First-principles data

GFN1-xTB (tight binding) predicts that Ga4BP5 (#160) (at 9 GPa) has a volume of 18.7 Å³/atom.